Simulation summary

Task: estimate the HSE06-D3(BJ)//r²SCAN+rVV10 result for the etch step (*Si)Si(OH)3 + H2O(g) → *SiH + Si(OH)4(g) (H2O breaking the last Si-Si back bond; once the site has reacted with 2 H2O) on hydrogen-terminated silicon (110) with one Si-H bond per top-layer atom (1.25 nm² cell) (remark: its k-points omit Γ, so the gap may be too wide).
Answer: calculated energy gap E$_g$ of the thin slab with its surface states prior to the reaction 2.50 eV, position of the slab's highest filled level prior to reaction, with the vacuum level set to zero -5.47 eV, slab LUMO energy vs. vacuum before the reaction step -2.96 eV and calculated thin-slab energy gap at the reaction saddle point, taking surface states into account 2.49 eV

Task: estimate the HSE06-D3(BJ)//r²SCAN+rVV10 result for the etch step (*O)3Si(CH3) + HF(g) + NH3(g) → (*O)2SiF(CH3) + *OH + NH3(g) (HF breaking the Si-O back bond, with NH3 as the proton's relay) on low-cristobalite SiO$_2$(101) with 4.9 Si–CH$_3$ per square nanometre (1.63 nm² cell).
Answer: calculated energy gap E$_g$ of the thin slab with its surface states prior to the reaction 7.36 eV, position of the slab's highest filled level prior to reaction, with the vacuum level set to zero -8.14 eV, slab LUMO energy vs. vacuum before the reaction step -0.78 eV, calculated E$_g$ (thin slab with surface states, after the step, any gaseous product desorbed) 7.41 eV, E$_{HOMO}$ − E$_{vac}$ of the slab (after the step, any gaseous product desorbed) -8.18 eV and E$_{LUMO}$ of the reacted slab (E$_{vac}$ = 0, any gas product removed) -0.77 eV

Q: What does r²SCAN+rVV10 give for the etch step (*NH)2(*O)Si(OH) + H2O(g) → (*NH)(*O)Si(OH)2 + *NH2 (H2O breaking the Si-N back bond, with a neighbouring group of the surface as the proton's relay) on amorphous Si$_2$N$_2$O with NH$_2$, OH and NH surface densities of 1.7, 3.4 and 3.4 nm⁻², respectively (at the Si that starts bonded to O at 1.62, O at 1.66, N at 1.70 and N at 1.73 Å, whose 1.73 Å bond breaks, 1.18 nm² cell) (remark: its edge-sharing tetrahedra may be unusually reactive; one patch of a glass that a learned potential made; one site of one small amorphous model; the surface is metastable, as it has a lower form)?
A: The calculated gap between the highest occupied and lowest unoccupied levels of the thin slab with adsorbed products, including surface states is 4.45 eV.

Task: estimate the r²SCAN+rVV10 result for the reaction B(C2H5)3(g) + NH2* → NH(B(C2H5)2)* + C2H6(g) (exchange with a surface group; the two bonds swap partners) at a surface Al atom on AlN(0001) with H covering the rest of the surface (H on three top atoms in four, a neighbouring Al bears H, 1.00 nm² cell) (remark: its k-points omit Γ, so the gap may be too wide; the surface rearranged as it relaxed).
Answer: calculated initial band gap E$_g$ of the thin slab with its surface states 4.21 eV, calculated E$_{LUMO}$ − E$_{HOMO}$ of the thin slab in the TS configuration (surface states counted) 2.80 eV and calculated post-reaction bandgap of the thin slab with surface states included and any volatile product desorbed 3.86 eV

Q: What does HSE06-D3(BJ)//r²SCAN+rVV10 give for the etch step (*N)2SiF2 + HF(g) + HF(g) → (*N)SiF3 + *NH + HF(g) (HF breaking the Si-N back bond, with a second HF as the proton's relay; once the site has reacted with 1 HF; the site also has a dative bond to *NH2) on (0001)-oriented β-Si$_3$N$_4$ capped with F and NH at respective areal densities of 6.0 and 6.0 per nm² (1.50 nm² cell) (remark: one edge is a state of the slab's back; other bonds change too)?
A: The calculated E$_g$ (thin slab with surface states, after the step, any gaseous product desorbed) is 5.02 eV, the E$_{HOMO}$ − E$_{vac}$ of the slab (after the step, any gaseous product desorbed) is -7.11 eV and the E$_{LUMO}$ of the reacted slab (E$_{vac}$ = 0, any gas product removed) is -2.09 eV.

Q: What does HSE06-D3(BJ)//r²SCAN+rVV10 give for the etch step *Zn + *OH + HF(g) + HF(g) → *Zn-F + HF(g) + H2O(g) (HF turning OH into H2O, with a second HF as the proton's relay) on hydroxylated wurtzite ZnO(0001), with 5.6 bridging OH per nm² (1.08 nm² cell) (remark: the polar slab has an unscreened field)?
A: The calculated energy gap E$_g$ of the thin slab with its surface states prior to the reaction is 2.82 eV, the position of the slab's highest filled level prior to reaction, with the vacuum level set to zero is -4.97 eV, the slab LUMO energy vs. vacuum before the reaction step is -2.14 eV, the calculated E$_g$ (thin slab with surface states, after the step, any gaseous product desorbed) is 2.87 eV, the E$_{HOMO}$ − E$_{vac}$ of the slab (after the step, any gaseous product desorbed) is -5.63 eV and the E$_{LUMO}$ of the reacted slab (E$_{vac}$ = 0, any gas product removed) is -2.76 eV.

Task: estimate the HSE06-D3(BJ)//r²SCAN+rVV10 result for the etch step (*Ge)2GeCl2 + H2O(g) → (*Ge)GeCl2(OH) + *GeH (H2O breaking the Ge-Ge back bond; once the site has reacted with 1 Cl2) on Ge(100)(2×1) with two Cl atoms per dimer (one on each Ge) (1.28 nm² cell) (remark: includes the strain of a crowded layer; its k-points omit Γ, so the gap may be too wide; the saddle covers only a later part of the step).
Answer: calculated thin-slab energy gap at the reaction saddle point, taking surface states into account 1.71 eV

Q: What does HSE06-D3(BJ)//r²SCAN+rVV10 give for the reaction Ga(C2H5)2* → GaC2H5* + H* + C2H4(g) (β-hydride elimination; the group's β H atom goes to a surface Ge atom that is three or more bonds from its site) at the two atoms of one dimer (Ge-Ga(C2H5)2 and Ge-H) on otherwise bare Si(001) 2×1 surface whose outermost layer is Ge (2.36 nm² cell) (remark: its k-points omit Γ, so the gap may be too wide; the surface rearranged as it relaxed)?
A: The calculated initial band gap E$_g$ of the thin slab with its surface states is 1.27 eV, the ε$_{HOMO}$ of the starting slab relative to the vacuum level is -5.23 eV, the energy of the slab's lowest unoccupied state relative to the vacuum level before reaction is -3.96 eV, the calculated E$_{LUMO}$ − E$_{HOMO}$ of the thin slab in the TS configuration (surface states counted) is 1.27 eV, the calculated post-reaction bandgap of the thin slab with surface states included and any volatile product desorbed is 1.29 eV and the E$_{HOMO}$ − E$_{vac}$ of the slab after the reaction step with any gaseous product removed is -5.25 eV.

Task: estimate the r²SCAN+rVV10 result for the reaction O-H* + SiH2Me2 → O-SiHMe2* + H2 (first ligand exchange) on hydroxylated monoclinic HfO$_2$($\bar{1}$11), with 2.3 terminal OH and 2.3 bridging OH per nm² (1.31 nm² cell).
Answer: calculated initial band gap E$_g$ of the thin slab with its surface states 4.84 eV

Task: estimate the HSE06-D3(BJ)//r²SCAN+rVV10 result for the etch step *GaF + HF(g) → *GaF-F + H (on 1 As) (HF splitting its H-F bond; once the site has reacted with 1 HF) on pristine In$_{0.5}$Ga$_{0.5}$As(110) (1.46 nm² cell) (remark: its k-points omit Γ, so the gap may be too wide; the alloy is an ordered stand-in).
Answer: calculated energy gap E$_g$ of the thin slab with its surface states prior to the reaction 2.01 eV, position of the slab's highest filled level prior to reaction, with the vacuum level set to zero -5.75 eV, slab LUMO energy vs. vacuum before the reaction step -3.73 eV, calculated thin-slab energy gap at the reaction saddle point, taking surface states into account 2.02 eV and calculated gap between the highest occupied and lowest unoccupied levels of the thin slab with adsorbed products, including surface states 2.02 eV

Q: What does r²SCAN+rVV10 give for the etch step PF3(g) → F (on 1 In) + PF2 (on 1 As) (PF3 breaking its P-F bond) on pristine InAs(110) (1.57 nm² cell) (remark: its k-points omit Γ, so the gap may be too wide; the saddle may be that of another motion)?
A: The calculated thin-slab energy gap at the reaction saddle point, taking surface states into account is 1.67 eV.

Q: What does r²SCAN+rVV10 give for the etch step *Sn + *OH + HBr(g) → *Sn-Br + H2O(g) (HBr turning OH into H2O; once the site has reacted with 1 HBr) on pristine (110) facet of rutile-phase SnO$_2$ (1.29 nm² cell) (remark: sensitive to the slab's thickness)?
A: The calculated energy gap E$_g$ of the thin slab with its surface states prior to the reaction is 1.39 eV and the calculated E$_g$ (thin slab with surface states, after the step, any gaseous product desorbed) is 1.33 eV.

Q: What does HSE06-D3(BJ)//r²SCAN+rVV10 give for the reaction O-H* + Zr(NMe2)4 → O-Zr(NMe2)3* + HNMe2 (first ligand exchange) on amorphous InGaZnO$_4$ with a surface OH density of 6.9 nm⁻² (1.16 nm² cell) (remark: one patch of a glass that a learned potential made)?
A: The calculated initial band gap E$_g$ of the thin slab with its surface states is 3.00 eV, the ε$_{HOMO}$ of the starting slab relative to the vacuum level is -6.68 eV, the energy of the slab's lowest unoccupied state relative to the vacuum level before reaction is -3.68 eV, the calculated post-reaction bandgap of the thin slab with surface states included and any volatile product desorbed is 1.57 eV, the E$_{HOMO}$ − E$_{vac}$ of the slab after the reaction step with any gaseous product removed is -5.38 eV and the post-reaction slab LUMO (vs. vacuum, any volatile product removed) is -3.81 eV.